Computed values

alpha-Al2O3 [R-3c], interstitial Pt (Pt_{i}) diffusion, path: the lowest for long-range travel, charge +2 | r2SCAN (remark: a change of spin could lower the barrier; a rival form or path lies close; the supercell may bias an open shell's anisotropy; not checked against measurements) | lowest eigenvalue of the saddle-point elastic dipole tensor relative to the orientation-averaged ground state (positive for lattice expansion): -3.7 eV | ΔP_2 (ΔP_1 ≤ ΔP_2 ≤ ΔP_3), principal values of the saddle-point elastic dipole minus the orientation-averaged ground-state dipole, positive = expansive: 7.3 eV | largest principal value of the saddle-point elastic dipole tensor relative to the orientationally averaged ground-state dipole tensor (positive for lattice expansion): 25.6 eV
hexagonal GeO2, interstitial Br (Br_{i}) diffusion, path: the lowest for long-range travel along one line, charge -1 | HSE06 (remark: a rival form or path lies close; not checked against measurements) | lowest eigenvalue of the saddle-point elastic dipole tensor relative to the orientation-averaged ground state (positive for lattice expansion): 0.2 eV | ΔP_2 (ΔP_1 ≤ ΔP_2 ≤ ΔP_3), principal values of the saddle-point elastic dipole minus the orientation-averaged ground-state dipole, positive = expansive: 1.8 eV | largest principal value of the saddle-point elastic dipole tensor relative to the orientationally averaged ground-state dipole tensor (positive for lattice expansion): 4.1 eV